SrZn2Al (Cmcm) / r²SCAN / abs. cross section per particle volume (small sphere in water, 400–700 nm): 14 μm²/μm³ / abs. cross section per particle volume (small sphere in water, 700–1350 nm): 6.1 μm²/μm³
Hf2NbPd (P4/mmm) / r²SCAN / abs. cross section per particle volume (small sphere in water, 400–700 nm): 18 μm²/μm³ / abs. cross section per particle volume (small sphere in water, 700–1350 nm): 4.5 μm²/μm³
Sc2MgRh3 (P-3m1) / r²SCAN / abs. cross section per particle volume (small sphere in water, 400–700 nm): 23 μm²/μm³ / abs. cross section per particle volume (small sphere in water, 700–1350 nm): 4.6 μm²/μm³
TmCoC2 (Amm2) / r²SCAN / abs. cross section per particle volume (small sphere in water, 400–700 nm): 12 μm²/μm³ / abs. cross section per particle volume (small sphere in water, 700–1350 nm): 8.8 μm²/μm³
Sr2LaIn2Sb4 (C2/m) / r2SCAN+rVV10 / abs. cross section per particle volume (small sphere in water, 400–700 nm): 11 μm²/μm³ / abs. cross section per particle volume (small sphere in water, 700–1350 nm): 5.0 μm²/μm³
Tl4TeSe5 (I4/m) / r2SCAN+rVV10 / abs. cross section per particle volume (small sphere in water, 400–700 nm): 19 μm²/μm³ / abs. cross section per particle volume (small sphere in water, 700–1350 nm): 3.8 μm²/μm³
Mn2AlO6 (P-31m) / r2SCAN+U / abs. cross section per particle volume (small sphere in water, 400–700 nm): 5.7 μm²/μm³ / abs. cross section per particle volume (small sphere in water, 700–1350 nm): 6.5 μm²/μm³
TaSi (Immm) / r²SCAN / abs. cross section per particle volume (small sphere in water, 400–700 nm): 12 μm²/μm³ / abs. cross section per particle volume (small sphere in water, 700–1350 nm): 4.1 μm²/μm³
LaAg3 (Pmmn) / r²SCAN / abs. cross section per particle volume (small sphere in water, 400–700 nm): 31 μm²/μm³ / abs. cross section per particle volume (small sphere in water, 700–1350 nm): 4.6 μm²/μm³
V2Ni3Pt4 (C2/m) / r²SCAN / abs. cross section per particle volume (small sphere in water, 400–700 nm): 7.2 μm²/μm³ / abs. cross section per particle volume (small sphere in water, 700–1350 nm): 2.4 μm²/μm³
MgPd8Ga2 (C2/m) / r²SCAN / abs. cross section per particle volume (small sphere in water, 400–700 nm): 19 μm²/μm³ / abs. cross section per particle volume (small sphere in water, 700–1350 nm): 5.0 μm²/μm³
Ca2CuAl7 (P-4m2) / r²SCAN / abs. cross section per particle volume (small sphere in water, 400–700 nm): 9.6 μm²/μm³ / abs. cross section per particle volume (small sphere in water, 700–1350 nm): 4.9 μm²/μm³